Calculated properties

WS2 (tungsten disulfide), primary W recoil, 2H form, struck atom bound to 6 sulfur atoms, supercell of 150 atoms at 0 K on the r2SCAN+rVV10 lattice, initial momentum approx. 3° off [-1010] and 38° off the direction toward a bonded neighbour, its line passing 1.5 Å from the S site 1.9 Å further on
functional: r2SCAN molecular dynamics
maximum kinetic energy of any atom other than the PKA at a recoil energy of 6.91 eV: 0.9 eV
maximum kinetic energy of any atom other than the PKA at a recoil energy of 11.9 eV: 1.5 eV
maximum kinetic energy of any atom other than the PKA at a recoil energy of 17.2 eV: 2.3 eV
maximum kinetic energy of any atom other than the PKA at a recoil energy of 24.8 eV: 3.4 eV
maximum kinetic energy of any atom other than the PKA at a recoil energy of 29.7 eV: 4.0 eV
maximum kinetic energy of any atom other than the PKA at a recoil energy of 35.7 eV: 5.1 eV